Calculated properties

According to r²SCAN+rVV10, the (11-20) surface of GdCd7Zn8SbTe7Se8 in R3m has a specific surface energy of 0.48 J m-2.

According to r2SCAN, Li₁₃W₁₅N₂₈ in P3̄, trigonal has a shear modulus G of 117 GPa and a Young's modulus (Y) of 295 GPa.

According to r²SCAN+rVV10, Ba₅Sb₃ in P6₃/mcm, hexagonal has a bulk modulus of 29 GPa.

According to r2SCAN, V5Al2C3 in R-3m has a magnetic moment per atom of 0.00 μ_B/atom.

At the r2SCAN level, the (011) surface of Y2BiInS6 in Ibca shows a specific surface energy of 0.54 J m-2.

According to r2SCAN, Ba₃WO₆ in P2₁/c, monoclinic has an E_form of -2.91 eV atom⁻¹.

According to r²SCAN+D4, Bi₂NbO₅Cl in P1̄, triclinic has a ρ_calc of 7.52 g/cc and an energy relative to competing phases of 22 meV atom⁻¹.

At the r2SCAN level, BaY₅O₈ in Pmn2₁, orthorhombic (remark: the magnetic order is undecided) shows a largest atomic magnetic moment of 0.10 Bohr magnetons, a saturation magnetic polarisation J_s of 0.06 T and a magnitude of the spin polarisation P at the Fermi energy of 32 %.